DFT results

| Compound | Symmetry | Case | Method | Remark | Result |
|---|---|---|---|---|---|
| Cu4 Fe2 Ge1 S8 Si1 | Pm | - | r²SCAN | - | lowest optical phonon at the zone centre (negative if imaginary) 64.74 cm⁻¹ |
| In5GaP6 (indium gallium phosphide) | P-4m2 | - | HSE06 | - | computed band gap 1.53 eV |
| Al2 Bi1 O8 Sb1 | Immm | - | HSE06 | - | highest zone-centre vibration of the computed cell 789.6 cm⁻¹; energy of mixing from AlBiO4 and AlSbO4 in the Cmmm structure 5.811 meV/atom |
| K2RbYI6 (potassium rubidium yttrium iodide) | R3 | - | HSE06 | doubtful: it includes the strain energy of another functional's geometry | formation energy -1.70 eV per atom |
| Tl3SO4F | P-43m | - | r²SCAN | - | mean electron effective mass 0.32 electron masses |
| BaMgOS | P63mc | - | PBEsol+U | - | volume 22.0 Å³ per atom |
| Al1 Ga1 O2 S2 Zn1 | C2 | (001) plane strained biaxially by -2% | MACE-MPA-0 (machine-learned potential) | - | lowest optical phonon at the zone centre (negative if imaginary) 93.51 cm⁻¹ |
| Br1 Cl2 Rb1 | R-3m | - | vdW-DF-cx | - | elastic constant C13 3.66 GPa; elastic constant C33 37.61 GPa; elastic constant C44 6.34 GPa; Poisson's ratio (Hill average) 0.262; longitudinal speed of sound in a polycrystal 2.689 km/s; transverse speed of sound in a polycrystal 1.526 km/s |
| Ge1 Pt3 Si2 Ti1 Zr2 | Imm2 | - | GLLB-SC | - | computed band gap 1.66 eV |
| B2 La1 O1 Rh2 | I4/mmm | [110], [001] shear strain component = +4.5% | HSE06 | - | lowest optical phonon at the zone centre (negative if imaginary) 114.1 cm⁻¹ |
| Ge4 P4 Ru1 | P1 | (001) plane strained biaxially by -1.5% | PBEsol | - | energy relative to the unstrained cell 5.676 meV/atom; mean in-plane stress, positive in tension -3.443 GPa |
| Bi4 Cl1 I3 S4 | P3m1 | - | rVV10 | - | bulk modulus 24 GPa |